As1 Au1 Sr1 (Cmcm, #63) was studied in optPBE-vdW, where its average volume per atom equals 25.6 Å³ per atom.
Nb5Ru (P4/mmm) (+1.6% uniaxial strain along [100]) was studied in rVV10, where its average volume per atom equals 17.8 Å³ per atom.
Within PET-OMAD-S (machine-learned potential), Au1 Cu2 Zn3 (P4/mmm, #123) (remark: doubtful: it relaxed to a cell whose proportions differ from the given one's by over 8%) is found to have an average volume per atom of 13.3 Å³ per atom.
AlBiO2 (C2/m) was studied in MACE-MPA-0 (machine-learned potential), where its average volume per atom equals 14.1 Å³ per atom.